[HSE06] PbTe2 in No. 58 (remark: doubtful: it includes the strain energy of another functional's geometry): formation energy per atom = -0.2 eV per atom